DFT results

Formula, Space group, System, Theory, Remark, Result
CdBeS2, #122, S-on-Cd antisite (SCd), DD-RSH-CAM, -, donor level (0/+) above E_v 0.99 eV; donor level (0/+) below E_c 3.07 eV; acceptor level (-/0) above E_v 2.50 eV; acceptor level (-/0) below E_c 1.56 eV; double acceptor level (2-/-) above E_v 2.75 eV; double acceptor level (2-/-) below E_c 1.32 eV
Rb2Pt3S4, Fmmm, "Pt vacancy, site 8e at 0.25 0.25 0", r²SCAN+rVV10 with HSE06 band edges, further charges may be stable, double acceptor level (2-/-) above E_v 1.25 eV; double acceptor level (2-/-) below E_c 1.12 eV
InGaAlSb3, #44, substitutional Mg impurity at the In site (MgIn), HSE06, -, acceptor level (-/0) above E_v 0.02 eV; acceptor level (-/0) below E_c 0.93 eV
beta-diindium trisulfide, -, "S vacancy (VS), 16h position, fractional coordinates 0, 0.01, 0.75", DD-RSH-CAM, further charges may be stable, transition level (0/2+) above E_v 1.82 eV; transition level (0/2+) below E_c 0.43 eV